DFT results

wurtzite GaN (P63mc), Pt on Ga's site, charge +2, spin 1/2, about Cs symmetry, nucleus: Ga with 4 N at 1.92 to 2.01 Å, 3.28 Å from the atom with the most spin, mean of 2 alike; PBEsol on HSE06 geometries (remark: the isotropic part lacks core polarization); isotropic ⁶⁹Ga hyperfine coupling a 24.3 MHz; axial ⁶⁹Ga hyperfine coupling b (A∥ = a + 2b) 3.35 MHz